First-principles data

triclinic C₂₀F₁₄N₄ (space group P1̄, triclinic), at 3 GPa | HSE12 | computed direct gap Eg,dir 2.801 eV
rhombohedral C₄F₆ (space group R3̄m, rhombohedral) | HSE06+D3(BJ) | computed direct gap Eg,dir 7.664 eV